Computed values

At the rev-vdW-DF2 level, the band of the O-H stretch of weakly hydrogen-bonded OH bonded to Si (one mode per cell) at the reacting site before the step O-H* + Hf(NEtMe)4 → O-Hf(NEtMe)3* + HNEtMe on low-cristobalite SiO2(101) (single-silanol coverage: 4.9 nm⁻²) (in-plane cell area of 1.6 nm²) (remark: not checked against measurements) shows a surface-normal component of the infrared intensity per cell of 17 km/mol.